Simulation summary

At the DFT-r2SCAN level, an In atom (bonded to 6 O at 2.06 to 2.30 Å) in amorphous InGaZnO4 (cooled at 3 K/ps) (defect-free, quenched sample 3) (remark: such values missed their lab check, which had only other elements; a learned potential made the glass) shows a ¹¹⁵In quadrupolar coupling constant C_Q of -180 MHz and an EFG tensor asymmetry of 0.67.